Calculated properties

N12-SX gives TiTaO4 [I41md] a calculated band gap of 1.82 eV.